sodium silver rhodium fluoride (NaAg2RhF6) [R-3] by r²SCAN -> m_e* 0.57 m0
alpha-cristobalite GeO2 [P41212] by r²SCAN -> m_e* 0.46 m0
SnFeSbO6 [P42nm] by r2SCAN+U -> m_e* 5.30 m0
SnRbSeS2 [P-1] by r2SCAN+rVV10 -> m_e* 0.63 m0
NaTaVO5 [C2/c] by r2SCAN+U -> m_e* 1.70 m0
KN2H6Br [C2/c] by r2SCAN+rVV10 -> m_e* 0.44 m0
barium silver lead fluoride (BaAg2PbF8) [I-4] by r²SCAN -> m_e* 0.60 m0
Tc2ScO8Cl [P-3m1] by r²SCAN -> m_e* 1.20 m0
Fr3Na(O2)4 [I-42m] by r²SCAN -> m_e* 13.00 m0
W2InLaBa3O12 [R3m] by r²SCAN -> m_e* 2.50 m0
BaSmFe2O5 [P4/mmm] by r2SCAN+U -> m_e* 7.70 m0
Ga2LiKFr4F12 [R-3m] by r²SCAN -> m_e* 0.42 m0
EuNd3O4Cl4 [Pmm2] by r²SCAN -> m_e* 8.40 m0
Tl2B12H12 [Fm-3] by r²SCAN -> m_e* 0.92 m0
barium yttrium fluoride (BaY2F8) [C2/m] by r²SCAN -> m_e* 1.30 m0
CsICl2 [R-3m] by r2SCAN+rVV10 -> m_e* 1.90 m0
C6H10O6 [C2] by r2SCAN+rVV10 -> m_e* 16.00 m0
rubidium actinium sulfide (RbAcS2) [R-3m] by r2SCAN+rVV10 -> m_e* 0.59 m0
BaGa2SnS6 [C2/c] by r2SCAN+rVV10 -> m_e* 0.32 m0
Zr6Ba2BCl17 [I4/m] by r2SCAN+rVV10 -> m_e* 4.00 m0
CsBaRhO3 [C2/m] by r²SCAN -> m_e* 7.90 m0
Rb2NaGaSb2 [Ibam] by r2SCAN+rVV10 -> m_e* 1.00 m0
sodium rhodium neptunium sulfide (Na2Rh2NpS6) [C2/m] by r²SCAN -> m_e* 1.40 m0
rubidium rhodium fluoride (Rb2RhF5) [P4/mmm] by r²SCAN -> m_e* 0.80 m0
CaSnIrO6 [P-31c] by r²SCAN -> m_e* 1.80 m0
MgHg2Cd2Se5 [I-4m2] by r2SCAN+rVV10 -> m_e* 0.08 m0
C5H6BrClN4 [C2/c] by r2SCAN+rVV10 -> m_e* 17.00 m0
barium indium aluminum oxide (Ba3InAl2O8) [C2/m] by r²SCAN -> m_e* 7.00 m0
protactinium titanium iodide (PaTiI6) [P-31m] by r2SCAN+U+rVV10 -> m_e* 7.10 m0
lead aluminum osmium oxide (PbAlOsO6) [P312] by r²SCAN -> m_e* 0.87 m0
VP2O4Cl7 [P-1] by r2SCAN+rVV10 -> m_e* 12.00 m0
AgUSe3 [R-3] by r2SCAN+rVV10 -> m_e* 8.40 m0